Au1 Cu2 S2 (I4/mmm, No. 139)
functional: AM05
electronic density of states near the Fermi level (within about 0.4 eV): 0.197 states/eV per atom

Hf1 Nb2 Sc1 (Cmm2, No. 35)
functional: HSE06
electronic density of states near the Fermi level (within about 0.4 eV): 1.072 states/eV per atom
ω_max(Γ) of the simulation cell: 226.4 cm⁻¹

Al2 C1 Ir2 Ni4 (P4/mmm, No. 123)
functional: SCAN+rVV10
electronic density of states near the Fermi level (within about 0.4 eV): 0.337 states/eV per atom

Ba8PbGeP2 (P4/mmm), 1 + 1 superlattice
functional: r²SCAN+SOC
electronic density of states near the Fermi level (within about 0.4 eV): 0.537 states/eV per atom

Cu2 Ge1 S1 Te2 (Imm2, No. 44)
functional: r²SCAN+SOC
electronic density of states near the Fermi level (within about 0.4 eV): 0.291 states/eV per atom

ordered Hf1.5Zr1.5N (R32, No. 155), 1/1 superlattice
functional: rSCAN
electronic density of states near the Fermi level (within about 0.4 eV): 0.674 states/eV per atom

Co2 Mn1 Mo1 Ni4 (P4/mmm, No. 123), 2/2 superlattice
functional: rSCAN
electronic density of states near the Fermi level (within about 0.4 eV): 0.808 states/eV per atom
spin polarization ratio near the Fermi energy: -10.07 %
largest single-site spin moment (m_max): 3.503 μ_B

In3 Ir2 (P-3m1, No. 164)
functional: OFR2
electronic density of states near the Fermi level (within about 0.4 eV): 0.544 states/eV per atom

Pd1 Ti3 (Pm-3n, No. 223)
functional: r²SCAN
electronic density of states near the Fermi level (within about 0.4 eV): 1.248 states/eV per atom

Ag1 Ga1 Pd2 (P4/mmm, No. 123)
functional: r²SCAN
electronic density of states near the Fermi level (within about 0.4 eV): 0.282 states/eV per atom

Ta1 Zn3 (P-6m2, No. 187)
functional: AM05
electronic density of states near the Fermi level (within about 0.4 eV): 0.512 states/eV per atom

Ba2 Cd1 (I4/mmm, No. 139)
functional: r²SCAN+D4
electronic density of states near the Fermi level (within about 0.4 eV): 0.962 states/eV per atom

Cr2 Lu1 O8 Y1 (I-4m2, No. 119), 1/1 superlattice
functional: mTASK
electronic density of states near the Fermi level (within about 0.4 eV): 0.313 states/eV per atom
spin polarization ratio near the Fermi energy: 100 %
largest single-site spin moment (m_max): 1.188 μ_B

Mo2 Nb3 Ti2 (R-3m, No. 166)
functional: BEEF-vdW
electronic density of states near the Fermi level (within about 0.4 eV): 1.254 states/eV per atom

Al1 Na2 Te4 Ti1 (P-3m1, No. 164), 2/2 superlattice
functional: PBEsol
electronic density of states near the Fermi level (within about 0.4 eV): 0.373 states/eV per atom
spin polarization ratio near the Fermi energy: 49.85 %
largest single-site spin moment (m_max): 0.653 μ_B

Ge1 Pt2 Si1 Sr1 (P4/nmm, No. 129)
functional: PBEsol
remark: doubtful: the cells may differ in a second way, such as a distortion that only some of them made, so their differences needn't come from the stated change
electronic density of states near the Fermi level (within about 0.4 eV): 0.480 states/eV per atom